Computed values

According to hybrid DFT (HSE06), TiRuCoGa intermetallic (F4̄3m, #216) (remark: without LO-TO splitting) has a highest phonon wavenumber at q = 0 (without LO–TO splitting) of 274 cm^-1.